Computed values

Calculations on *CH₂N → *CH₂ + *N on NiAl(100) (Al-terminated) with RPBE//rev-vdW-DF2 yield an activation barrier relative to the adsorbed reactant of 1.39 eV.
Calculations on the reaction Ir(EtCp)(chd)* → Ir(EtCp)* + chd* on Ir(211) precovered with 7.7 NH per nm² (1.82 nm² cell, chd: 1,3-cyclohexadiene) with rev-vdW-DF2 (remark: this method missed its lab check on clean surfaces' barriers; an adsorbate's ring lies on the surface, and has nearly left its metal; the barrier may be too high, as the path starts above the reactants' lowest state) yield an activation barrier relative to the adsorbed reactant of 1.16 eV.
With optB88-vdW//rev-vdW-DF2, we obtain for BH₂OC(CF₃)(CHC(CF₃)(O))* → hfac* + BH₂* on Rh(100) (hfac: hexafluoroacetylacetonate) (remark: the same calculation in rev-vdW-DF2 missed its lab check; a lower, chelated state may have been missed) an activation barrier relative to the adsorbed reactant of 0.66 eV.
With rev-vdW-DF2, we obtain for the splitting of surface-bound CH₃OH into surface-bound CH₂OH and one hydrogen adatom on the silicon/titanium-terminated (131) face of C54 TiSi₂ (a-axis shortest, c-axis longest) (remark: this method missed its lab check; the barrier may be too low, as DFT didn't follow the whole path) an activation barrier relative to the adsorbed reactant of 1.05 eV and a transition-state level on the energy profile, with the gas-phase reactant as zero of -0.27 eV.